Simulation summary

According to DD-RSH-CAM, La on Mo's site in 3R-MoS2 in R3m (remark: the carriers may be the host's own; may be too deep; less sure for a partly filled d or f shell; a lower state may be missing; this method missed its lab check) has a transition level above valence band (0/-1) of 0.14 eV, a transition level below conduction band (0/-1) of 1.24 eV, a transition level above valence band (-1/-2) of 0.61 eV and a transition level below conduction band (-1/-2) of 0.77 eV.
At the r2SCAN level, an In atom (bonded to 6 O; 3.43 Å from the defect) at an O vacancy (charge +2; the missing O was bonded to 1 In and 2 Ga; nearest metals Ga at 2.0 Å, In at 2.1 Å, Ga at 2.3 Å, Zn at 2.7 Å and In at 3.4 Å) in non-crystalline In–Ga–Zn oxide with [In]:[Ga]:[Zn] = 3:1:1 (remark: such values missed their lab check, which had only other elements; a learned potential made the glass) shows a quadrupole coupling C_Q of ¹¹⁵In of -208 MHz and a field-gradient asymmetry η of 0.40.
According to r2SCAN+rVV10, the etch step NF3(g) → 3 F (each on 3 Ti) + N (on 3 Ti) (NF3 breaking its N-F bond) on bare Ti(0001) surface (1.19 nm² cell) (remark: r2SCAN+rVV10's magnetism here may be an artefact) has a zero-point correction to the activation barrier (from the adsorbed state) of -0.05 eV, a zero-point correction to the transition-state energy (relative to the separated reactants) of -0.05 eV, a zero-point correction to the adsorption energy before reaction of -0.01 eV and a zero-point correction to the reaction energy (from the separated reactants to the product) of 0.00 eV.
At the ωB97X-D3(BJ) level, the gas-phase protolysis Ru(EtCp)(dmpd) + CH3OH → Ru(CH3O)(dmpd) + EtCpH (EtCpH: 1-ethylcyclopentadiene, dmpd: 2,4-dimethylpentadienyl) shows an activation entropy at 298 K and 1 bar (from separated reactants, singlet path) of -167.2 J/(mol K) and a zero-point contribution to the activation enthalpy (from separated reactants, singlet path) of -10.6 kJ/mol.
At the r2SCAN-D4//ωB97X-D3(BJ) level, the gas-phase dissociation AlBr3 → AlBr2 + Br (remark: not checked against measurements) shows a bond dissociation energy at 0 K of 4.13 eV.
According to LDA, polar orthorhombic (Pca21) HfO2 with Mg on 3.12% of the cation sites and compensating vacancies on 1.56% of the O sites ((001) film at -1% biaxial strain, one quasi-random Hf31MgO63 cell, single domain, axis 1 the long one and 3 along the polarization as counted from fluorite) (remark: not checked against measurements) has a piezoelectric constant e33 of -1.05 C/m², a piezoelectric constant e31 of -0.79 C/m², a piezoelectric constant e32 of -1.32 C/m², a piezoelectric constant e15 of -0.05 C/m² and a piezoelectric constant e24 of 0.76 C/m².
According to r2SCAN, an O atom (bonded to 1 In, 2 Ga and 1 Zn; 2.89 Å from the defect) at an O vacancy (charge 0; the missing O was bonded to 1 In, 1 Ga and 1 Zn; nearest metals Ga at 1.5 Å, Zn at 1.6 Å, In at 2.1 Å, In at 3.2 Å and In at 3.4 Å) in non-crystalline In–Ga–Zn oxide with [In]:[Ga]:[Zn] = 4:2:3 (remark: not checked against measurements; a learned potential made the glass; with the core hole its sign may differ) has an initial-state O 1s binding-energy shift (relative to its element's mean in the defect-free film) of 0.08 eV and an initial-state O 1s binding-energy shift (relative to the same atom without the defect) of 0.01 eV.
At the r2SCAN on HSE06 geometries level, a Si vacancy defect adjacent to a N substitutional on C in 4H-carborundum in P63mc (4H polytype, charge 0, spin 3/2, on the hexagonal site of C and the quasi-cubic site of Si, about Cs symmetry, nucleus: N with 3 Si at 1.78 Å, part of the defect, 3.47 Å from the atom with the most spin) (remark: a state with opposed spins is lower; not HSE06's ground state) shows a quadrupole coupling eQVzz/h of ¹⁴N of -2.04 MHz and a net spin on the atom (in its Voronoi cell) of 0.056 electrons.
According to r2SCAN+rVV10, a freestanding (100)-oriented monoclinic ZrO2 (P21/c) thin film with a thickness of 6 cation layers (at +1.5% biaxial strain, bare) (remark: not checked against measurements; the k-mesh can miss a band edge) has an electron affinity (from the bulk band edge, mean of both faces) of 3.74 eV.
According to harmonic transition-state theory on RPBE//rev-vdW-DF2, N loss from HCN* to give CH* and N* on N/Ti-terminated TiN(100) has a log10 of the forward rate constant in s⁻¹ (200 °C) of -17.4, a log10 of the forward rate constant in s⁻¹ (300 °C) of -12.2, a log10 of the forward rate constant in s⁻¹ (400 °C) of -8.5, a log10 of the backward rate constant in s⁻¹ (300 °C, per site at unit coverages) of 5.2 and a log10 of the reaction probability per collision from the gas (300 °C) of -28.4.
According to LC-ωPBE-D3(BJ)/SMD//B3LYP-D4, Si–Sn bond cleavage in SiF3-SnH3 (a cluster model of SiGeSn) by OH⁻ in aqueous solution (3 further explicit waters, etchant at 1 mol/L, associative path) (remark: this method missed its lab check; the change with temperature is unreliable; rough, as its top isn't a saddle) has a log10 of the Eyring rate per bond in s⁻¹ (80 °C, 1 mol/L of etchant) of 5.9.
According to RPBE, the self-adatom on the (311) surface of face-centered cubic aluminum (in a larger cell of 132 sites, ideal cut) (remark: not checked against measurements) has a formation energy (against the bulk) of 0.24 eV.
According to HSE06 ΔSCF on r2SCAN+rVV10 geometries, a surface Hf atom (bonded to 6 O, and to O of the adsorbate; 1.1 Å below the adsorbate-free surface's top heavy atom) beside reacted acetic acid (split into C2H3O2 (on Hf) and H (on O)) on hydroxylated monoclinic HfO2(001) surface (7.6 bridging OH/nm²) (coverage 0.95 per nm²) (remark: its lab check passed, but had no case like this; its calibration, in a metal, may not carry over; other products may be lower; less sure for a transition metal in a compound) has a core-level Hf 4f7/2 binding energy (from the vacuum level of the adsorbate-free surface, calibrated to one measured line) of 21.79 eV.
According to r2SCAN+rVV10//rev-vdW-DF2, the sublimation 1/2 Mo2O2Cl8(s) → MoCl4O(g) (molecular crystal, space group P-1, 1 formula unit per primitive cell) (remark: the same calculation in rev-vdW-DF2 missed its lab check on differences between like compounds) has a static sublimation energy (no vibrations) of 79.0 kJ/mol and a sublimation enthalpy at 298 K of 74.1 kJ/mol.
At the r2SCAN level, an O self-interstitial adjacent to an O self-interstitial in corundum (aluminum(III) oxide) (in its lowest form at each charge) (remark: not checked against measurements) shows a relaxation volume (charge +2, Fermi level at the valence band top) of 23.1 Å³ and a relaxation volume (charge +2, Fermi level at the conduction band bottom) of 39.0 Å³.
At the r2SCAN level, the Li interstitial adjacent to a single vacancy in elemental silicon (net spin 2 μB at charge -1 and 1 μB at charge -2) (remark: the spin is unsure; one charge would lose its carrier to a band; such barriers missed their lab check, and real ones can be far lower) shows a classical capture barrier from the configuration-coordinate curves (electron capture at charge -1) of 0.04 eV, a Marcus capture barrier (electron capture at charge -1) of 0.04 eV and a Marcus capture barrier (hole capture at charge -2) of 1.11 eV.